First-principles data

a shorted capacitor of tetragonal (P4mm) PbZr0.5Ti0.5O3 (001) between Cr(001) electrodes, 17 cation planes thick, ending in (Zr,Ti)O2, ordered alloy, bcc Cr strained to fit the film, abrupt single-domain model by LDA on r²SCAN+rVV10 geometries (remark: not checked against measurements; carriers spilled into the film in r2SCAN+rVV10, so barriers and fields reflect a pinned band edge, not the interface) → E_z in the film (+z along the out-of-plane polarization) -1.6 MV/cm
MgO, lead dopant on a magnesium site, charge +1, spin 1/2, about Oh symmetry, nucleus: Pb with 6 O at 2.24 Å, part of the defect and with the most spin by r²SCAN on HSE06 geometries → atomic spin population (Voronoi partitioning) 0.282 electrons
Ge dangling bond (backed by two Si and one Ge) with N in place of the Ge near the interface of SiO2 on relaxed Si0.5Ge0.5(001), 1.4 Å from interface 1 on the Si0.5Ge0.5 side by HSE06 hybrid DFT (remark: one site in one model; this method missed its lab check) → isotropic part of the 73Ge hyperfine tensor at the atom with the largest spin, charge state +1 -126.6 MHz
lone Co adatom on an octahedrally coordinated (1T) ZrS2 monolayer by rev-vdW-DF2 (remark: the same calculation in r2SCAN+rVV10 missed its lab check on barriers) → E_d (hopping, easiest direction) 1.090 eV